According to LDA, rutile germanium oxide (P4₂/mnm) (remark: doubtful: it includes the strain energy of another functional's geometry) has an energy difference ΔE with respect to the P21/c phase of -168.6 meV per atom.

According to SCAN+rVV10, anatase-type zirconium oxide (I4₁/amd) (remark: doubtful: it includes the strain energy of another functional's geometry) has an energy difference ΔE with respect to the P21/c phase of 71.76 meV per atom.

At the GGA-PBEsol level, anatase-type TaNO shows an energy difference ΔE with respect to the P21/c phase of 104.2 meV per atom.